Calculated properties

1. unsupported (100) nanosheet comprising 6 cationic layers of orthorhombic Pca21-HfO$_{2}$, polar axis c, with 1 HCl taken up on each face per 25 Å² cell: r2SCAN+rVV10 (remark: not checked against measurements; sensitive to the arrangement of H; the k-mesh can miss a band edge) ionisation energy (mean of both faces) 7.76 eV, E$_{vac}$ − E$_{CBM}$ averaged over both faces 3.46 eV, theoretical energy gap (counting any surface states) 4.30 eV
2. suspended 4-cation-layer-thick TiO$_{2}$ membrane cut parallel to the (001) plane of anatase (I41/amd), bare: HSE06 on r2SCAN+rVV10 geometries (remark: this method missed its lab check; the k-mesh can miss a band edge) ionization energy from the bulk VBM averaged over both surfaces 7.95 eV
3. free-standing ZrO$_{2}$ slab (parent phase: monoclinic P21/c, orientation: (-111), cation layers: 5), with 5 H2O taken up on each face per 44 Å² cell: one-shot HSE06 on r2SCAN+rVV10 orbitals and geometries (remark: not checked against measurements; some molecules are loosely bound and turn easily; sensitive to the arrangement of H; the k-mesh can miss a band edge) ionisation energy (mean of both faces) 6.49 eV, E$_{vac}$ − E$_{CBM}$ averaged over both faces 1.09 eV, theoretical energy gap (counting any surface states) 5.40 eV
4. free-standing (100) slab of tetragonal (P42/nmc) Hf$_{0.5}$Zr$_{0.5}$O$_{2}$ with 10 cation layers, indexed on a 3.6 × 3.6 × 5.2 Å cell, Hf and Zr in alternate planes, bare: one-shot HSE06 on r2SCAN+rVV10 orbitals and geometries (remark: this method missed its lab check; it may have no barrier to the lower form; only metastable; the k-mesh can miss a band edge) ionization energy from the bulk VBM averaged over both surfaces 7.80 eV